Compound  Symmetry  System  Functional  Remark  Result
MgCu4Sn  F-43m  neutral Mg-on-Sn antisite, 24-atom cell, from the pure elements  r²SCAN  -  E_f 0.10 eV
VMn7CN  P4/mmm  -  LDA  doubtful  D_calc 7.647 g/cm3; average nearest-neighbour interatomic distance 1.977 angstrom; length of lattice vector a 5.161 angstrom; unit-cell parameter c 3.763 angstrom; mean bond length at the N site for 6-fold coordination 1.826 angstrom; mean bond length at the C site for 6-fold coordination 1.861 angstrom